First-principles data

At the r²SCAN+D3(BJ) level, the gallium selenide Ga2Se5 (C2/m, No. 12) shows a mh* (harmonic average over directions) of 0.730 m_0.
At the PBEsol level, the barium strontium oxide Ba3SrO3 (R3m, No. 160) (remark: doubtful: the gap is so narrow that the bands may be inverted) shows a mh* (harmonic average over directions) of 0.657 m_0.
According to r2SCAN, the sodium lithium magnesium telluride NaLiMgTe2 (Cm, No. 8) has a mh* (harmonic average over directions) of 0.699 m_0, a Hill shear modulus of 13.84 GPa, a polycrystalline Young's modulus (Hill) of 35.08 GPa, a Poisson's ratio (Voigt–Reuss–Hill average) of 0.267, an aggregate compressional wave velocity VP of 3.456 km s⁻¹ and a transverse acoustic velocity vT in polycrystalline form of 1.949 km s⁻¹.
At the r2SCAN level, the strontium tin sulfide Sr2SnS3 (C2/c, No. 15) (remark: doubtful) shows a mh* (harmonic average over directions) of 0.489 m_0.
At the mBEEF level, the lutetium indium iodide LuInI6 (C2, No. 5) shows a mh* (harmonic average over directions) of 1.281 m_0.
At the LDA level, the scandium gold oxide Sc3AuO6 (P-1, No. 2) shows a mh* (harmonic average over directions) of 1.668 m_0.
According to r²SCAN+D3(BJ), a sheet of TiCl2 (R3m) (3 layers) has a mh* (harmonic average over directions) of 0.600 m_0.
According to LDA, silicon phosphide (R3m, No. 160) has a mh* (harmonic average over directions) of 0.479 m_0.
At the PBEsol level, AgTeI (C2/m, No. 12) (remark: doubtful) shows a mh* (harmonic average over directions) of 1.028 m_0.
According to TM, CaPtH4 (Immm) has a mh* (harmonic average over directions) of 0.803 m_0.
At the rVV10 level, a sheet of InGaSTe (R3m, No. 160) (3 layers) (remark: doubtful: the gap is so narrow that the bands may be inverted) shows a mh* (harmonic average over directions) of 1.579 m_0.
At the vdW-DF-cx level, SrCaSe2S2 (Pnc2) shows a mh* (harmonic average over directions) of 0.474 m_0 and an enthalpy of mixing ΔH_mix from the P4/nbm end members SrCaSe4 and SrCaS4 of 21.36 meV per atom.